DFT results

At the r²SCAN level, a Ga dangling bond back-bonded to three N atoms near the interface of SiO2 on the polar faces of GaN (0.7 Å into the GaN from interface 1, the Ga face, (0001), of GaN against SiO2, total charge 0, reaction: Ga-H + HF → Ga-F + H2) (remark: one path at one site in one model; the H2 is bound to the site; an end point may not be fully relaxed; more than one step, with one saddle converged; the path dips below its end; not checked against measurements) shows an activation energy for the reverse reaction, Ea,r of 0.95 eV.
At the rev-vdW-DF2//r2SCAN+rVV10 level, the reaction 1/2 Cl2(g) → Cl(surface) on initially clean W(110) after adsorption of 1.2 Cl atoms per nm² (0.85 nm² surface cell) (remark: r2SCAN+rVV10 missed its lab check) shows a coverage-averaged reaction energy, 0 → this coverage of -2.82 eV.
At the ωB97M-V//r2SCAN+rVV10 level, the reaction O-[C3H9Si]* + Mo(NtBu)2(NMe2)2 → O-Mo(NtBu)2(NMe2)* + [C3H9Si]NMe2 (Mo(NtBu)2(NMe2)2 = bis(tert-butylimido)bis(dimethylamido)molybdenum) at a full inhibitor layer of (dimethylamino)trimethylsilane (bound by SiMe3(NMe2) + H* → SiC3H9* + C2H7N; 2.8 per nm²), less one molecule per cell, on amorphous SiO2 film surface with an areal OH density of 4.1/nm² (1.45 nm² supercell) (remark: not checked against measurements; one patch of a glass that a learned potential made; the slab has a lower form) shows an energy change of reaction from isolated reactants to adsorbed products of 0.55 eV and an overall energy change of reaction from isolated reactants to isolated products of 0.27 eV.
According to RPBE on rescaled r2SCAN geometries, a free-standing 1.17 nm thick (001) film of TaAs (space group I41md) (8 atomic layers, unlike faces with the top one Ta-terminated) (remark: not checked against measurements) has an energy ΔE above the bulk crystalline phase (T = 0 K) of 0.360 eV/atom and an effective surface energy γ_eff at 0 K (excess energy per nominal area) of 1.91 J/m2.
At the rev-vdW-DF2 level, the reaction Al(N(CH3)2)(CH3)2* → Al(CH3)2* + N(CH3)2* on Mo(111) (remark: this method puts whole depositions too far uphill) shows a reaction energy with each species adsorbed separately of 0.16 eV.
At the r2SCAN-D4//ωB97X-D3(BJ) level, the product-side complex along the gas-phase abstraction path from ReCl5 + SiH3 to ReCl4 + SiH3Cl (total spin 3/2) (remark: not checked against measurements; strong spin-orbit coupling is left out) shows an enthalpy change from the free reactants at 298 K of -202.9 kJ mol⁻¹.
According to CCSD(T)//ωB97X-D3(BJ), the gas-phase dissociative electron attachment e⁻ + RuCl4 → RuCl3 + Cl⁻ (remark: not checked against measurements; a ground state's spin is unsure) has a 0 K thermochemical threshold energy of -1.13 eV.
At the scalar-relativistic CCSD(T) level, the Mn + Br system (two neutral atoms in free space) (lowest-lying state found, measured from the free-atom dissociation limit) (remark: not checked against measurements) shows an interaction energy at a separation of 2 Å of -1.715 eV.